We ran PET-OMat-S (machine-learned potential) on an isolated sheet of HgSe2Te (space group C2/m) (1L) (remark: doubtful: it includes the strain energy of another functional's geometry) and found that its E_f is -0.03 eV atom⁻¹.
When Ni2Te2Y7 (space group Imm2) is calculated with PET-OMat-S (machine-learned potential), the E_f is -0.69 eV atom⁻¹.
When Ag6Au3Cu (space group C2) is calculated with GAM (remark: doubtful: it includes the strain energy of another functional's geometry), the E_f is 0.04 eV atom⁻¹.
We ran r2SCAN on GeMn3Sc2 (space group P63/mmc) (remark: doubtful: it includes the strain energy of another functional's geometry) and found that its E_f is -0.12 eV atom⁻¹.
When AgBaSn (space group P4/nmm) is calculated with HSE06 (remark: doubtful: it includes the strain energy of another functional's geometry), the E_f is -0.49 eV atom⁻¹.
We ran r2SCAN on CdPb4Te5 (space group Immm) and found that its E_f is -0.48 eV atom⁻¹.
When ordered In0.2Al0.8P0.8As0.2 (space group Imm2) is calculated with PBEsol, the E_f is -0.47 eV atom⁻¹.
We ran PBEsol on ordered Hg0.2Zn0.3Cd0.5S0.4Se0.6 (space group Cm) and found that its E_f is -0.52 eV atom⁻¹.
We ran LDA on CuLa2Si (space group R3m) (remark: doubtful: it includes the strain energy of another functional's geometry) and found that its E_f is -0.35 eV atom⁻¹.
When CuInSn (space group P4/nmm) is calculated with HSE06 (remark: doubtful: it includes the strain energy of another functional's geometry), the E_f is -0.01 eV atom⁻¹.
When ordered Mo2.5W0.5Si (space group P-4m2) is calculated with PET-OMat-S (machine-learned potential), the E_f is -0.28 eV atom⁻¹.
We ran vdW-DF2 on an isolated sheet of BiGaGeTe4 (space group C2/m) (1L) and found that its E_f is -0.10 eV atom⁻¹.
When LaZnSi (space group P63/mmc) is calculated with HSE06 (remark: doubtful: it includes the strain energy of another functional's geometry), the E_f is -0.71 eV atom⁻¹.
We ran LAK on HfO6Si2 (space group C2/c) (remark: doubtful: it includes the strain energy of another functional's geometry) and found that its E_f is -3.35 eV atom⁻¹.
We ran r2SCAN+rVV10 on NiSnSb (space group R-3m) (remark: doubtful: it includes the strain energy of another functional's geometry) and found that its E_f is -0.09 eV atom⁻¹.
We ran r2SCAN-L on Mg2Au2Ag (space group P4/mbm) (remark: doubtful: it includes the strain energy of another functional's geometry) and found that its E_f is -0.38 eV atom⁻¹.